First-principles data

## B₃BeMn (P2₁/m, monoclinic), spin-orbit: if heavy
phonons alone in r2SCAN, at 300 K results
phonon-limited resistivity at 300 K: 41.57 μΩ cm
mean free path of electrons at 300 K in r2SCAN, with any correction for spin-orbit coupling: 11.4 nm

## B₇BeHf₄ (P6̄m2, hexagonal), spin-orbit: if heavy
the Boltzmann equation for a metal (on r2SCAN's electron-phonon coupling, with PBEsol's spin-orbit correction) results
phonon-limited resistivity at 300 K: 6.88 μΩ cm
phonon-limited resistivity at 300 K along the best direction in r2SCAN, with any correction for spin-orbit coupling: 6.64 μΩ cm
ratio of the highest to the lowest resistivity by direction in r2SCAN, with any correction for spin-orbit coupling: 1.12
mean free path of electrons at 300 K in r2SCAN, with any correction for spin-orbit coupling: 24.3 nm
Drude lifetime of the electrons at 300 K in r2SCAN, with any correction for spin-orbit coupling: 27.5 fs
resistivity at 300 K of a square wire 8 nm wide in r2SCAN, with any correction for spin-orbit coupling: 24.4 μΩ cm

## Cu₂Si₂Sr (I4/mmm, tetragonal), spin-orbit: if heavy
phonons alone in r2SCAN, at 300 K results
phonon-limited resistivity at 300 K: 10.05 μΩ cm
mean free path of electrons at 300 K in r2SCAN, with any correction for spin-orbit coupling: 12.7 nm

## B₂CTi₂ (R3̄m, rhombohedral), spin-orbit: if heavy
phonons alone in r2SCAN, at 300 K results
phonon-limited resistivity at 300 K: 6.62 μΩ cm
mean free path of electrons at 300 K in r2SCAN, with any correction for spin-orbit coupling: 39.8 nm

## Al₆NbZr (P4/mmm, tetragonal), spin-orbit: if heavy
phonons alone in r2SCAN, at 300 K results
phonon-limited resistivity at 300 K: 17.80 μΩ cm
mean free path of electrons at 300 K in r2SCAN, with any correction for spin-orbit coupling: 17.5 nm

## TaTc (Pm3̄m, cubic), spin-orbit: if heavy
the Boltzmann equation for a metal (on r2SCAN's electron-phonon coupling, with PBEsol's spin-orbit correction) results
phonon-limited resistivity at 300 K: 3.99 μΩ cm
phonon-limited resistivity at 300 K along the best direction in r2SCAN, with any correction for spin-orbit coupling: 3.99 μΩ cm
ratio of the highest to the lowest resistivity by direction in r2SCAN, with any correction for spin-orbit coupling: 1.00
mean free path of electrons at 300 K in r2SCAN, with any correction for spin-orbit coupling: 47.4 nm
Drude lifetime of the electrons at 300 K in r2SCAN, with any correction for spin-orbit coupling: 44.7 fs
resistivity at 300 K of a square wire 8 nm wide in r2SCAN, with any correction for spin-orbit coupling: 22.2 μΩ cm

## VFeCo4Ga2 (I41/amd)
phonons alone in PBEsol, with the spins held in order, at 300 K results
phonon-limited resistivity at 300 K: 35.71 μΩ cm

## CaIrAl (Pnma), spin-orbit: if heavy
the Boltzmann equation for a metal (on r2SCAN's electron-phonon coupling, with PBEsol's spin-orbit correction) results
phonon-limited resistivity at 300 K: 28.60 μΩ cm
phonon-limited resistivity at 300 K along the best direction in r2SCAN, with any correction for spin-orbit coupling: 25.98 μΩ cm
ratio of the highest to the lowest resistivity by direction in r2SCAN, with any correction for spin-orbit coupling: 1.27
mean free path of electrons at 300 K: 7.9 nm
Drude lifetime of the electrons at 300 K in r2SCAN, with any correction for spin-orbit coupling: 12.3 fs
resistivity at 300 K of a square wire 8 nm wide in r2SCAN, with any correction for spin-orbit coupling: 37.5 μΩ cm

## Hf4B2N3 (P-3m1), spin-orbit: if heavy
the Boltzmann equation for a metal (on r2SCAN's electron-phonon coupling, with PBEsol's spin-orbit correction) results
phonon-limited resistivity at 300 K: 23.25 μΩ cm
phonon-limited resistivity at 300 K along the best direction in r2SCAN, with any correction for spin-orbit coupling: 21.85 μΩ cm
ratio of the highest to the lowest resistivity by direction in r2SCAN, with any correction for spin-orbit coupling: 1.22
mean free path of electrons at 300 K in r2SCAN, with any correction for spin-orbit coupling: 5.0 nm
Drude lifetime of the electrons at 300 K in r2SCAN, with any correction for spin-orbit coupling: 5.4 fs
resistivity at 300 K of a square wire 8 nm wide in r2SCAN, with any correction for spin-orbit coupling: 34.5 μΩ cm

## Rh8ZnSi3 (Pm), spin-orbit: if heavy
phonons alone in r2SCAN, at 300 K results
phonon-limited resistivity at 300 K: 55.48 μΩ cm
mean free path of electrons at 300 K: 3.4 nm

## K₂Mo₃O₁₂Re (R3̄m, rhombohedral), spin-orbit: if heavy
the Boltzmann equation for a metal (on r2SCAN's electron-phonon coupling, with PBEsol's spin-orbit correction) results
phonon-limited resistivity at 300 K: 17.20 μΩ cm
phonon-limited resistivity at 300 K along the best direction in r2SCAN, with any correction for spin-orbit coupling: 12.95 μΩ cm
ratio of the highest to the lowest resistivity by direction in r2SCAN, with any correction for spin-orbit coupling: 3.86
mean free path of electrons at 300 K in r2SCAN, with any correction for spin-orbit coupling: 16.2 nm
Drude lifetime of the electrons at 300 K in r2SCAN, with any correction for spin-orbit coupling: 21.9 fs
resistivity at 300 K of a square wire 8 nm wide in r2SCAN, with any correction for spin-orbit coupling: 33.3 μΩ cm

## Mn5FeBi3Sb3 (R3)
phonons alone in PBEsol, with the spins held in order, at 300 K results
remark: relaxed again to a volume 11% smaller than its try's
phonon-limited resistivity at 300 K: 26.43 μΩ cm
phonon-limited mean free path of electrons at 300 K: 7.4 nm

## Co₇GaNi₈ (P4/mmm, tetragonal)
phonons alone in PBEsol, with the spins held in order, at 300 K results
phonon-limited resistivity at 300 K: 3.67 μΩ cm
phonon-limited mean free path of electrons at 300 K: 42.3 nm

## L12 Ni₃Pd (Pm3̄m, cubic)
phonons alone in PBEsol, with the spins held in order, at 300 K results
phonon-limited resistivity at 300 K: 2.13 μΩ cm
phonon-limited mean free path of electrons at 300 K: 61.7 nm

## Cu₂LiSn (P6₃/mmc, hexagonal), spin-orbit: if heavy
the Boltzmann equation for a metal (on r2SCAN's electron-phonon coupling, with PBEsol's spin-orbit correction) results
phonon-limited resistivity at 300 K: 7.54 μΩ cm
phonon-limited resistivity at 300 K along the best direction in r2SCAN, with any correction for spin-orbit coupling: 7.01 μΩ cm
ratio of the highest to the lowest resistivity by direction in r2SCAN, with any correction for spin-orbit coupling: 1.12
mean free path of electrons at 300 K in r2SCAN, with any correction for spin-orbit coupling: 18.8 nm
Drude lifetime of the electrons at 300 K in r2SCAN, with any correction for spin-orbit coupling: 17.5 fs
resistivity at 300 K of a square wire 8 nm wide in r2SCAN, with any correction for spin-orbit coupling: 17.4 μΩ cm